{"compound": "initially bare Si0.5Ge0.5(100), with buckled dimers (p(2×2)), after adsorbing 4.9 HF per nm²", "system": "removal of one surface atom as GeF4(g), 1.23 nm² cell", "method": "HSE06//r2SCAN+rVV10", "remark": "not checked against measurements; a rebuilt layer, which a real surface needn't reach; an upper bound; one random arrangement of the alloy", "energy cost of removal at the easiest site found, with any ligands abstracted from the surface [eV]": 9.85}
{"compound": "initially clean m-HfO2(-111) with an adsorbed HF density of 6.9 × 10¹⁴ cm⁻²", "system": "removal of one surface atom as H2O(g), cell area 1.31 nm²", "method": "rev-vdW-DF2//r2SCAN+rVV10", "remark": "not checked against measurements; a rebuilt layer, which a real surface needn't reach; an upper bound", "energy cost of removal at the easiest site found, with any ligands abstracted from the surface [eV]": 1.37}
{"compound": "initially bare wurtzite ZnO(10-10), after replacing 6.0 O per nm² by 2 Br each", "system": "removal of one surface atom as ZnBr2(g), 1.34 nm² cell", "method": "RPBE//r2SCAN+rVV10", "remark": "not checked against measurements; an upper bound", "energy cost of removal at the easiest site found, with any ligands abstracted from the surface [eV]": -0.61}
{"compound": "unpassivated Si(100) surface, p(2×2) reconstruction with buckled dimers", "system": "removal of one surface atom as Si(g), cell area 1.18 nm²", "method": "HSE06//r2SCAN+rVV10", "remark": "not checked against measurements; an upper bound", "energy cost of removal at the easiest site found, with any ligands abstracted from the surface [eV]": 6.20}
{"compound": "reconstructed clean β-Ga2O3(010) surface after adsorption of 5.1 HBr molecules per nm²", "system": "removal of one surface atom as GaBr3(g), cell area 1.37 nm²", "method": "r2SCAN+rVV10", "remark": "not checked against measurements; a rebuilt layer, which a real surface needn't reach; an upper bound", "energy cost of removal at the easiest site found, with any ligands abstracted from the surface [eV]": 4.34}
{"compound": "OH-terminated a-Al2O3 with 0.9 HCl/nm² adsorbed (rearranged structure)", "system": "removal of one surface atom as H2O(g), cell area 1.11 nm²", "method": "r2SCAN+rVV10", "remark": "not checked against measurements; a rebuilt layer, which a real surface needn't reach; an upper bound; one patch of a glass that a learned potential made", "energy cost of removal at the easiest site found, with any ligands abstracted from the surface [eV]": 1.37}
{"compound": "hydroxylated anatase TiO2(001), with 4.7 terminal OH per nm², after adsorbing 1.6 HCl per nm²", "system": "removal of one surface atom as H2O(g), 1.28 nm² cell", "method": "r2SCAN+rVV10", "remark": "not checked against measurements; an upper bound", "energy cost of removal at the easiest site found, with any ligands abstracted from the surface [eV]": 0.95}
{"compound": "TiN(111), with a full layer of O in the places of the next N, after adsorbing 19.4 Cl per nm²", "system": "removal of one surface atom as TiCl3(g), cell area 0.93 nm²", "method": "RPBE//r2SCAN+rVV10", "remark": "not checked against measurements; a rebuilt layer, which a real surface needn't reach; an upper bound", "energy cost of removal at the easiest site found, with any ligands abstracted from the surface [eV]": 1.64}
{"compound": "hydroxyl-terminated cubic bixbyite In2O3(111) carrying 3.4 bridging OH groups per nm², after 2.3 OH groups per nm² were each replaced by one Br", "system": "removal of one surface atom as InBr3(g), cell area 1.78 nm²", "method": "rev-vdW-DF2//r2SCAN+rVV10", "remark": "not checked against measurements; an upper bound", "energy cost of removal at the easiest site found, with any ligands abstracted from the surface [eV]": 7.43}
{"compound": "Br/Cu(111) with 4.6 Br atoms nm⁻² adsorbed on the originally clean surface", "system": "removal of one surface atom as CuBr2(g), cell area 0.66 nm²", "method": "rev-vdW-DF2//r2SCAN+rVV10", "remark": "not checked against measurements; an upper bound", "energy cost of removal at the easiest site found, with any ligands abstracted from the surface [eV]": 4.53}
{"compound": "Cl/Al(100) with 0.8 Cl atoms nm⁻² adsorbed on the originally clean surface", "system": "removal of one surface atom as AlCl(g), cell area 1.27 nm²", "method": "rev-vdW-DF2//r2SCAN+rVV10", "remark": "not checked against measurements; an upper bound", "energy cost of removal at the easiest site found, with any ligands abstracted from the surface [eV]": 1.94}
{"compound": "RuAl (110) surface, bare before adsorption, with 12.0 × 10¹⁴ Cl atoms/cm² adsorbed", "system": "removal of one surface atom as Ru(g), cell area 1.00 nm²", "method": "r2SCAN+rVV10", "remark": "not checked against measurements; a rebuilt layer, which a real surface needn't reach; an upper bound; r2SCAN+rVV10's magnetism here may be an artefact", "energy cost of removal at the easiest site found, with any ligands abstracted from the surface [eV]": 6.40}